Task: estimate the ωB97M-V/SMD//B3LYP-D4 result for scission of the Hf–O linkage in Hf(OH)3–OZr(OH)3 (cluster representing doped or mixed HfO2) by the OH⁻ anion in water (microsolvated by 3 additional H2O, c(etchant) = 1 mol/L, bond hydrolysis) (remark: this method missed its lab check; the metal has fewer neighbors than in many solids, so may react far more easily than its film; the metal may hold too few waters; ωB97M-V's barriers on metals are below measured ones; forms with a further bridge, which can be much lower, were left out).
Answer: gas-phase electronic contribution to ΔG‡ at 25 °C 71.6 kJ/mol, implicit solvation term in ΔG‡ (25 °C) -20.8 kJ/mol, ZPE contribution to ΔG‡ at 25 °C 6.3 kJ/mol, thermal enthalpy component of the free energy barrier at 25 °C -5.3 kJ/mol and ΔG‡ − ΔH‡ at 25 °C (entropic term, −TΔS‡) 10.6 kJ/mol